Simulation summary

Q: What does r²SCAN+U give for RbCo2F6 in No. 11?
A: The density is 4.12 g/cm³.

Task: estimate the DFT (PBE) result for ReFeB in No. 62.
Answer: density 13.96 g/cm³, energy above competing phases 26 meV/atom, cohesive energy 6.59 eV/atom and states at Fermi level 0.65 per eV per atom

Q: What does r2SCAN meta-GGA give for Mn3Co8Si5 in Pm-3m?
A: The density is 7.46 g/cm³, the energy above competing phases is 5 meV/atom, the cohesive energy is 4.91 eV/atom and the states at Fermi level is 0.19 per eV per atom.

Q: What does r²SCAN+U give for MnO2 in Pbcn?
A: The density is 5.28 g/cm³.
Experimentally, MnO2 (phase not stated) has a density of 4.83 g/cm³ (293 K).

Task: estimate the DFT (PBE) result for MgAl2Se4 in No. 82.
Answer: density 3.57 g/cm³, energy above competing phases -15 meV/atom and cohesive energy 3.68 eV/atom

Q: What does r²SCAN+rVV10 give for ZrTe3 in P21/m?
A: The density is 6.67 g/cm³, the energy above competing phases is -16 meV/atom, the cohesive energy is 4.20 eV/atom and the states at Fermi level is 0.30 per eV per atom.
When ZrTe3 (P21/m) is measured, the density is 6970 kg/m³.

Q: What does DFT (PBE) give for PbSe in No. 63?
A: The density is 7.87 g/cm³, the energy above competing phases is 49 meV/atom and the cohesive energy is 3.30 eV/atom.
Experimentally, PbSe (Fm-3m) has a density of 8.15 g/cm³ (300 K) and a cohesive energy of 523 kJ/mol, or 2.71 eV per atom (heats of formation).

Task: estimate the DFT (PBE) result for A15 Ta3Sb.
Answer: density 14.84 g/cm³, energy above competing phases -5 meV/atom, cohesive energy 6.87 eV/atom and states at Fermi level 0.31 per eV per atom

Task: estimate the r2SCAN meta-GGA result for KPt2S3 in No. 166.
Answer: density 6.27 g/cm³, energy above competing phases -50 meV/atom and cohesive energy 4.32 eV/atom
In experiments on KPt2S3 (phase not stated), the density is 6.44 g/cm³ (288 K).

Q: What does r2SCAN meta-GGA give for NpPtBi in F-43m?
A: The density is 13.49 g/cm³, the energy above competing phases is -144 meV/atom, the cohesive energy is 5.02 eV/atom and the states at Fermi level is 0.03 per eV per atom.

Q: What does r2SCAN meta-GGA give for MnSiN2 in P41212?
A: The density is 4.19 g/cm³, the energy above competing phases is 44 meV/atom and the cohesive energy is 5.37 eV/atom.
Experimentally, MnSiN2 (β-NaFeO2 type, Pna21) has a density of 4.22 g/cm³ (directly measured, not X-ray).

Task: estimate the r2SCAN meta-GGA result for SrNi2Sb2 in No. 139.
Answer: density 7.00 g/cm³, energy above competing phases 7 meV/atom, cohesive energy 3.80 eV/atom and states at Fermi level 0.46 per eV per atom

Task: estimate the r2SCAN meta-GGA result for Na2MnO3 in No. 12.
Answer: density 4.02 g/cm³, energy above competing phases -67 meV/atom and cohesive energy 4.31 eV/atom

Q: What does r²SCAN+U give for Cr2O3F in No. 1?
A: The density is 4.79 g/cm³, the energy above competing phases is 30 meV/atom and the states at Fermi level is 0.09 per eV per atom.

Task: estimate the r2SCAN meta-GGA result for LuY2H4 in R-3m.
Answer: density 5.86 g/cm³, energy above competing phases 56 meV/atom, cohesive energy 3.76 eV/atom and states at Fermi level 0.25 per eV per atom

Q: What does DFT (PBE) give for EuBeO2 in No. 64?
A: The density is 6.90 g/cm³, the energy above competing phases is 87 meV/atom and the cohesive energy is 5.65 eV/atom.